First-principles data

## Cs2 K7 Sb3 (P3̄m1, no. 164)
the study of doping limits (r2SCAN, against HSE06's band edges) results
E_CBM − E_pin for n-type doping: 0.56 eV

## Ba1 Fe1 La1 O6 Ti1 (Pma2, no. 28)
HSE06 results
ΔHf: -2.97 eV per atom